perovskite SrZrO3 with 1 Zr replaced by Nb and 1 O by N in a supercell of 8 formula units, stress-free P1 cell, most stable ordering found, pseudocubic frame with a ≤ b ≤ c / PBEsol on r2SCAN+rVV10 geometries (remark: not checked against measurements) / mean Born effective charge Z*aa of Sr 2.46 e / mean Born effective charge Z*bb of Sr 2.52 e / site-averaged BEC of Sr along c 2.51 e / mean Born effective charge Z*aa of Zr 6.03 e / mean Born effective charge Z*bb of Zr 6.01 e / site-averaged BEC of Zr along c 6.07 e
Sr-site-substituted SrHfO3 in the perovskite structure (1 Zn per 8 f.u.), stress-free, space group Pm, pseudocubic axes a ≤ b ≤ c / PBEsol on r2SCAN+rVV10 geometries (remark: not checked against measurements) / mean Born effective charge Z*aa of Sr 2.51 e / mean Born effective charge Z*bb of Sr 2.51 e / site-averaged BEC of Sr along c 2.49 e / mean Born effective charge Z*aa of Zn 2.35 e / mean Born effective charge Z*bb of Zn 1.85 e / site-averaged BEC of Zn along c 2.24 e